DFT results

| crystal | space group | case | method | remark | result |
|---|---|---|---|---|---|
| 4H-SiC(0001), with one OH on each top Si atom | - | reaction O-H* + SiH3(NiPr2) → O-SiH3* + HNiPr2 (first ligand exchange), 0.98 nm² cell | RPBE//r²SCAN+rVV10 | r2SCAN+rVV10 missed its lab check on barriers; a higher saddle may lie on the way; a lower path may exist; includes a rearrangement after desorption; on the hexagonally stacked one of this polytype's two terraces | overall reaction barrier, maximum energy rise from any state to a subsequent state, including product desorption 1.57 eV |
| bixbyite diindium trioxide | No. 206 | zirconium–fluorine defect pair ($\mathrm{Zr_{In}}$–$\mathrm{F_{i}}$), charge +1, spin 1/2, on the In site with 6 O at a mean 2.19 Å, about C1 symmetry, nucleus: F with 1 Zr at 2.09 Å, 1 In at 2.17 Å and 1 O at 2.23 Å, part of the defect, 2.23 Å from the atom with the most spin | HSE06 | a lower, rearranged state exists; in a test radical the isotropic part was over 25% off the all-electron value | isotropic ¹⁹F hyperfine coupling constant 147 MHz; anisotropic hf coupling A$_{aniso}$ of ¹⁹F (A∥ = A$_{iso}$ + 2A_aniso) 142 MHz |
| an O vacancy with added H and Cl near the interface of Si4O5N2 on Si(001) | - | 0.3 Å into the amorphous Si4O5N2 from interface 1 | r2SCAN | one site in one model; one charge is only metastable; its depth differs with its charge; the same calculation in HSE06 missed its lab check | defect level (+1/0) above E$_V$ of silicon -1.36 eV |
| zinc-blende ZnS | F-43m | Cl on S's site next to a vacancy of S, charge +1, atom: S with 4 Zn at 2.26 to 2.36 Å, 3.8 Å from the defect | HSE06 ΔSCF on r²SCAN geometries | such values missed their lab check, which had only other elements | S 2p core-electron binding energy shift (ΔCEBE) relative to the pristine lattice 0.45 eV |
| the gas-phase reaction Hf(MeCp)2(CH3)2 + Si(OH)(NH2)3 → Hf(OSi(NH2)3)(MeCp)2(CH3) + CH4 | - | second reactant: a molecular model of a silanol on nitride; surface modeled: silicon nitride | r²SCAN-D4//ωB97X-D3(BJ) | not checked against measurements | molar reaction enthalpy Δ$_r$H at T = 298 K -201.8 kJ/mol |
| SnS-type SnSiSSe monolayer in which Si and S sit on the upper side and Sn and Se on the lower side | - | uniform P reversal with clamped lattice, s the all-atom path length | r²SCAN+rVV10 | not checked against measurements; the gap closes away from the polar form, so it's sensitive to the k-mesh | energy difference ΔE from the initial state, evaluated at s = 0.29 Å 159.7 meV per 4-atom cell; energy difference ΔE from the initial state, evaluated at s = 0.61 Å 296.3 meV per 4-atom cell; energy difference ΔE from the initial state, evaluated at s = 0.91 Å 256.8 meV per 4-atom cell; energy difference ΔE from the initial state, evaluated at s = 1.22 Å 420.4 meV per 4-atom cell; energy difference ΔE from the initial state, evaluated at s = 1.58 Å 635.0 meV per 4-atom cell; energy difference ΔE from the initial state, evaluated at s = 1.94 Å 911.4 meV per 4-atom cell |
| amorphous Si3N4 with 4.3 F and 4.3 NH per nm² | - | surface Si atom (bonded to 4 N, and to O of the adsorbate; 1.6 Å below the adsorbate-free surface's top heavy atom) beside intact adsorbed EtOH, coverage 0.86 per nm² | PBEsol ΔSCF on r²SCAN+rVV10 geometries | its lab check passed, but had no case like this; one small patch, and a learned potential made the glass; the surface is metastable, as it has a lower form | Si 2p3/2 core ionization energy (relative to the vacuum level of the surface with no adsorbate, calibrated using one experimental peak) 106.97 eV; binding energy offset of the silicon 2p3/2 photoemission peak from the substrate's own peak 0.11 eV |
| wurtzite AlN | P63mc | Ti on Al's site next to interstitial H, net spin 0 μB at charge +2 and 1 μB at charge +1, in a metastable form at charge +2 | r2SCAN | one charge is never the lowest (negative U); the pair isn't bound at some charges | offset ΔQ of the potential energy curve minima for charge states +2 and +1 1.23 amu^½ Å; largest atomic displacement between the +2 and +1 charge states 0.11 Å |